DFT results

Formula	Case	Theory	Remark	E_segr vs the solute in its ground-state site in bulk Cu (<0 = bound) [eV]
Mg diffusion along the coincidence interface of Cu(111) with Si-terminated 3C-SiC(111)	matched at 13:9 surface cells, rotated by 13.9°, SiC strained by -1.4% and -1.4%	RPBE	the same calculation in r2SCAN missed its lab check; an idealized interface	-0.25
Ge interface diffusion at the Cu(111) ∥ TaN(0001) CSL interface (WC-type TaN, Ta termination)	4:3 lattice match, 30° rotation, strains of -0.6% and -0.6% in TaN	r2SCAN	this method missed its lab check; an idealized interface	-0.44
C diffusion along the Σ5 (310)[001] symmetric tilt grain boundary in fcc Cu	-	RPBE	the same calculation in r2SCAN missed its lab check	-0.72
manganese diffusion along the CSL heterointerface of Cu(111) and Al-terminated α-phase Al2O3(0001)	13:4 lattice match, 13.9° rotation, strains of -4.2% and -4.2% in Al2O3	PBEsol	the same calculation in r2SCAN missed its lab check; an idealized interface; the cell's two interfaces act on each other across the thin layer	-0.87
Co diffusing along the Cu(111)/TiN(111) CSL interface (N termination)	4:3 lattice match, 30° rotation, strains of -2.4% and -2.4% in TiN	r2SCAN	this method missed its lab check; an idealized interface	-0.29